First-principles data

[r²SCAN+rVV10] CaIrSn2(0 1 0) surface (No. 63): electron work function = 3.11 eV
[r²SCAN+rVV10] SrPtAs(10-13) surface (No. 194): electron work function = 3.29 eV